{"compound": "atomic S on the Si-terminated Mo3Si(110) surface", "system": "1.5 S atoms/nm², most stable site", "method": "r2SCAN+rVV10 on rescaled rev-vdW-DF2 geometries", "remark": "the same calculation in rev-vdW-DF2 missed its lab check on pure metals", "ΔE_ads for H2S(g) + * → S* + H2(g) (negative if exothermic) [eV]": -1.78}
{"compound": "amorphous InGaO_x (In/Ga = 1/1)", "system": "In atom (with a share of the trapped electrons; neighbours O at 2.21, 2.21, 2.24 and 2.50 Å; H at 2.03 Å; nearest metal Ga at 2.71 Å; 1.71 Å from the defect) at an O vacancy with one H 2.1 Å away (charge -1; as H on metal; the missing O was bonded to 1 In and 2 Ga; the metals nearest to the vacant site are Ga at 1.4 Å, In at 1.7 Å, Ga at 2.5 Å, Ga at 3.4 Å and Ga at 3.4 Å)", "method": "LAK ΔSCF on r2SCAN geometries", "remark": "not checked against measurements; a learned potential made the glass; the structure isn't a minimum in HSE06; metals trap two of the electrons, and in HSE06 such forms are almost never as stable as charge +1; without the cell's charged background, about 0.2 eV higher per unit of positive charge", "ΔBE(In 3d) relative to the In mean in the defect-free film [eV]": -0.33}
{"compound": "fluorinated monoclinic ZrO2(-111) surface at a F coverage of 18.0 nm⁻²", "system": "ligand transfer F* + SiCl4 → Cl* + SiFCl3, which hands Cl to a top Zr atom (originally bonded to 5 F and 3 O; already with 2 Cl in place of as many F), 1.33 nm² cell", "method": "rev-vdW-DF2//r2SCAN+rVV10", "remark": "not checked against measurements; the starting surface has a lower form; the surface is metastable, as it has a lower form", "binding energy of the reactant on the surface before reaction (negative if bound) [eV]": -0.39, "energy of reaction between the separated reactants and the separated products [eV]": 0.29, "reaction energy from the separated reactants to the adsorbed products, before desorption [eV]": 0.11, "ΔE_des of the gaseous product [eV]": 0.18}
{"compound": "rocksalt SrO with 2 Sr replaced by Ba in a supercell of 16 formula units", "system": "one quasi-random cell, stress-free, space group Fmmm", "method": "DD-PBE0 on r2SCAN+rVV10 geometries", "remark": "not checked against measurements", "calculated band-gap energy [eV]": 5.2}